First-principles data

TiNb3 (Immm) / linear response in PBEsol / electron-phonon coupling parameter λ$_{el}$-ph: 1.39
Ag$_3$Ge$_2$Si$_3$P$_6$ (No. 217), temperature: 900, bands: hse06, carriers: holes, doping: 19 / phonons at Γ and the response to a field (r2SCAN) / low-frequency dielectric constant used as input to AMSET: 18.5 / effective polar optical phonon energy: 17 meV
IrP2 (C2/c) / HSE06 hybrid DFT / computed direct gap E$_g$^dir: 1.76 eV
Ti$_8$C$_4$N$_3$ (No. 12) / linear response in r2SCAN / electron-phonon coupling parameter λ$_{el}$-ph: 0.33
Li2TiS3 (R-3) / r2SCAN, of the electrons alone, at long wavelengths / double refraction: 0.584 / n: 3.096
Rb$_3$MgTiBr$_9$ (No. 162) / r2SCAN meta-GGA / r2SCAN-calculated ε$_{inf}$: 3.39
LiAgAl$_2$S$_4$ (No. 82) / r2SCAN meta-GGA / K$_0$: 58 GPa
CdAu$_2$SnS$_4$ (No. 15) / HSEsol / computed direct gap E$_g$^dir: 1.38 eV / mass per unit volume: 6.76 g/cm^3 / decomposition energy ΔE$_d$ (compound minus competing phases): 37 meV per atom
V$_2$Mn$_5$Co$_2$Al$_3$ (No. 107) / r2SCAN meta-GGA / shear modulus: 90 GPa / Young's modulus E: 213 GPa
Ca$_4$MgNi$_3$H$_{12}$(321) surface (No. 229), ISPIN = 1 / r2SCAN meta-GGA / surface formation energy: 0.65 J m-2
MgBeSiO$_4$ (No. 62), temperature: 300 / r2SCAN meta-GGA / lattice thermal conductivity along the c axis at 300 K (BTE, r2SCAN): 27.01 W/mK
HgBiSb (No. 12) / r2SCAN+rVV10 / net spin moment: 0.00 μB per atom
BeAlCrO$_4$ (No. 62), temperature: 600 / r2SCAN+U / r2SCAN+U BTE 4ph share of heat-carrying phonon scattering at T = 600 K: 3.7 % / phonon mean free path at 50% cumulative lattice thermal conductivity at 600 K (BTE, r2SCAN+U): 33.3 nm
TlCu2AsS4 (Ama2) / HSE06 hybrid DFT / computed direct gap E$_g$^dir: 2.11 eV / computed band gap with SOC: 2.03 eV / mass per unit volume: 4.91 g/cm^3 / decomposition energy ΔE$_d$ (compound minus competing phases): 31 meV per atom
CH (No. 62) / r2SCAN+rVV10 / volume per atom: 8.5 A^3/atom
ScSe$_2$ (No. 62) / r2SCAN meta-GGA / net spin moment: 0.00 μB per atom
CaSc$_3$V$_2$Mo$_2$C$_8$ (No. 156) / GGA-PBEsol / shear modulus: 144 GPa / Young's modulus E: 354 GPa
Cs$_5$SnSbP$_2$ (No. 62), temperature: 300 / r2SCAN+rVV10 / largest principal value of the r2SCAN BTE lattice thermal conductivity tensor at 300 K: 0.32 W/mK / lattice contribution to the thermal conductivity at 300 K (directional average, single isotope per element, r2SCAN + BTE): 0.29 W/mK / four-phonon scattering fraction for heat-carrying modes at 300 K from the Boltzmann transport equation with r2SCAN: 18.9 % / Λ$_{50}$ at 300 K (phonon BTE, r2SCAN): 6.6 nm / lattice thermal conductivity along the a axis at 300 K from the Boltzmann transport equation with r2SCAN: 0.30 W/mK / b-axis lattice thermal conductivity at 300 K from the Boltzmann transport equation with r2SCAN: 0.32 W/mK
BaZn$_2$As$_2$ (No. 62), wavelength: 940, thickness: 600, diameter: 5, bias: 1.2, gap: HSE06, bands: hse06 / HSE06, with r2SCAN's spin-orbit correction / computed bandgap of the photodiode absorber: 0.63 eV
K$_2$Cu$_3$(SeO$_3$)$_4$ (No. 2) / r2SCAN+U (remark: without scattering by spins) / κ$_L$ along a at 300 K (BTE, r2SCAN+U): 1.30 W/mK / b-axis κ$_L$ at 300 K from the phonon BTE with r2SCAN+U: 2.53 W/mK / lattice thermal conductivity along the c axis at 300 K (BTE, r2SCAN+U): 0.83 W/mK / lattice thermal conductivity along the most conductive direction at 300 K (BTE, r2SCAN+U): 2.53 W/mK / r2SCAN+U BTE mean phonon thermal conductivity at 300 K neglecting phonon-isotope scattering: 1.40 W/mK
beryllium iodide (No. 33) / r2SCAN meta-GGA / formation energy: -0.65 eV atom⁻¹; vs lab value: BeI2 (phase not stated): formation enthalpy = -188.7 kJ/mol (298 K)
Li$_4$Pd$_2$GeTe (No. 115) / r2SCAN+rVV10 / net spin moment: 0.00 μB per atom
cubic tricobalt tetraselenide / r2SCAN meta-GGA / K$_0$: 89 GPa
BeB$_4$S$_7$ (No. 9) / r2SCAN meta-GGA / volume per atom: 14.3 A^3/atom